Simulation summary

- Sr2TiRuO6 (P4/mbm), -2% biaxial strain in the (001) plane: WC mean density of states in a window of roughly ±0.4 eV centred on E_F 0.298 states/eV per atom, spin polarization near the Fermi level -3.20 %, maximum atom-resolved spin moment 0.786 μ_B
- VGe2Sb (P3m1): rev-vdW-DF2 mean density of states in a window of roughly ±0.4 eV centred on E_F 0.718 states/eV per atom